Computed values

Compound  Space group  Method  Centroid of the Sr-projected phonon DOS [cm^-1]  Centroid of the Zr-projected phonon DOS [cm^-1]  Centroid of the P-projected phonon DOS [cm^-1]  Centroid of the O-projected phonon DOS [cm^-1]
SrZr(PO₄)₂  P1̄  DFT-r2SCAN  114  233  646  506